## GaIn3Te4, isolated sheet, +1.5% uniaxial strain along a shortest lattice vector, other dimensions held
LDA results
hole mass (harmonic mean over directions): 2.511 m_e

## Pb2BaTe3 in P-3m1, +0.5% biaxial strain in the (0001) plane
AM05 results
hole mass (harmonic mean over directions): 0.291 m_e
energy relative to the unstrained cell: 0.238 meV/atom
mean in-plane stress, positive in tension: 0.241 GPa

## GaInLi2Se2Te2 in P1
r²SCAN results
remark: doubtful
hole mass (harmonic mean over directions): 0.778 m_e

## RbHSe in P21/m
BEEF-vdW results
hole mass (harmonic mean over directions): 1.058 m_e
shear modulus (Hill average): 4.83 GPa
Young's modulus (Hill average): 12.50 GPa
Poisson's ratio (Hill average): 0.294
longitudinal speed of sound in a polycrystal: 2.400 km/s

## Al2In4P5As in P3m1, +1.6% biaxial strain in the (0001) plane, other dimensions held
r²SCAN results
hole mass (harmonic mean over directions): 0.251 m_e
energy relative to the unstrained cell: 6.547 meV/atom
mean in-plane stress, positive in tension: 2.630 GPa

## Al2Cd2S2Se3 in P-3m1, on the lattice of Mg2Al2S2Se3
rev-vdW-DF2 results
hole mass (harmonic mean over directions): 0.413 m_e

## ZnHgCd2S4 in Pm, +1.5% biaxial strain in the (001) plane
GLLB-SC results
hole mass (harmonic mean over directions): 0.387 m_e

## C3H6N10O3 in P1, at 8 GPa
r²SCAN+rVV10 results
hole mass (harmonic mean over directions): 1.754 m_e

## In3P2As in P-4m2, P-4m2 order with 44% unlike pairs
r²SCAN results
hole mass (harmonic mean over directions): 0.128 m_e

## GaAuGeSe4 in I-4
GAM results
hole mass (harmonic mean over directions): 1.298 m_e

## WGaBiO6 in P312
SCAN+rVV10 results
hole mass (harmonic mean over directions): 0.558 m_e

## Al2MgSe2S2 in P-4
TASK results
hole mass (harmonic mean over directions): 1.423 m_e

## GaSeBr7 in Pc
r²SCAN+D3(BJ) results
remark: doubtful
hole mass (harmonic mean over directions): 3.061 m_e

## reidite (ZrSiO4) in I4_1/a, +0.75% biaxial strain in the (110) plane
r²SCAN results
hole mass (harmonic mean over directions): 1.630 m_e
energy relative to the unstrained cell: 1.320 meV/atom
mean in-plane stress, positive in tension: 3.218 GPa

## C30H36Br2N2O4 in P-1, at 1 GPa
HSE06+D3(BJ) results
remark: doubtful
hole mass (harmonic mean over directions): 2.204 m_e

## AlSrGeH in P3m1, -1% biaxial strain in the (10-10) plane
r²SCAN results
hole mass (harmonic mean over directions): 2.264 m_e
energy relative to the unstrained cell: 1.498 meV/atom
mean in-plane stress, positive in tension: -1.169 GPa